Simulation summary

Compound  Space group  System  Method  Remark  γ_surf [J m⁻²]
CeSn₃(111) slab  Pm3̄m  10.9 Å thick layer  DFT-PBE  -  0.59
rutile-type IrO₂(001) slab  -  7.9 Å thick layer  DFT-PBEsol  -  2.83
WC-type TaN(112̄0) slab  -  4.4 Å thick layer  DFT-r2SCAN  -  3.51
Cu₂HfP₂(0001) slab  P3̄m1  12.1 Å thick layer  DFT (LDA)  doubtful: it includes the strain energy of another functional's geometry  0.84
Sc₂VN₃(101̄0) slab  P3̄m1  10.7 Å thick layer  r²SCAN+D3(BJ)  -  3.03
Re(0001) slab  P6₃/mmc  11.2 Å thick layer  DFT-PBEsol  -  3.34
rock salt ScSe(001) slab  -  10.8 Å thick layer  DFT-PBEsol  -  0.43
ordered AlAs₀.₅Sb₀.₅(112̄0) slab  R3m  8.5 Å thick layer  DFT-PBE  -  0.54
Ni₆Ge₂P(101̄0) slab  P6̄2m  10.6 Å thick layer  DFT-PBEsol  -  1.87
PdNiSi₂(010) slab  Pmc2₁  11.7 Å thick layer  DFT-PBEsol  -  2.05
IrRhPd2  C2/m  (010) surface, 6.8 Å film  DFT-PBEsol  -  2.48
Hf₂MnCo(110) slab  P4/mmm  4.4 Å thick layer  PET-MAD-S 1.6 (machine-learned potential)  -  2.38